With hybrid DFT (HSE06), we obtain for Ca on Ga's site with added H near the interface of Si3N4 on the polar faces of GaN (d = 3.0 Å into GaN, interface 1: Ga-polar GaN(0001)/Si3N4) (remark: one site in one model; shallow levels aren't counted; its depth differs with its charge) a sole stable charge state within the GaN band gap of 0.00 e.
Calculations on a near-interface V_N–S defect in the Al2O3/GaN(0001) stack (d = 1.5 Å into GaN, interface 1: Ga-polar GaN(0001)/Al2O3) with TASK (remark: one site in one model; shallow levels aren't counted) yield a sole stable charge state within the GaN band gap of 1 e.